Simulation summary

single W adatom on the Cu(111) surface alloy with 25 at.% Ir in the outermost layer
functional: r²SCAN+rVV10
remark: the added element's arrangement is assumed
dTS(ad–Cu), shortest, lowest-barrier hop: 2.28 Å
elevation above the unadsorbed surface's outermost atom at the activated state of the easiest hop: 1.46 Å
net Bader charge at the saddle point of the lowest-energy hopping path: 0.63 e
magnitude of the adatom's Hirshfeld spin moment at the transition state of the lowest-barrier hop: 1.72 Bohr magnetons